First-principles data

| compound | case | functional | shortest Cl–W distance between the molecule and the surface (Cl in the molecule, W in the surface) [Å] | Δz of the precursor's Si from the undisturbed layer's top heavy atom, positive above it [Å] | Bader charge of the adsorbate [e] |
|---|---|---|---|---|---|
| clean W(110) | Si2Cl6 adsorbed on a full inhibitor layer of butanethiol (bound by BuSH → C4H9* + S* + ½ H2; 2.7 per nm²), less one molecule per cell,, 1.48 nm² supercell | r2SCAN+rVV10 | 2.90 | 1.3 | -0.12 |